DFT results

AlH3(N(CH3)3) on RhAl(110) terminated by both Al and Rh by detailed balance with unit sticking on r2SCAN+rVV10//rev-vdW-DF2 (remark: the same calculation in rev-vdW-DF2 missed its lab check on binding energies) -> log10 of the desorption rate constant in s⁻¹ at 200 °C -20.8, log10 of the desorption rate constant in s⁻¹ at 300 °C -14.2, log10 of the desorption rate constant in s⁻¹ at 400 °C -9.6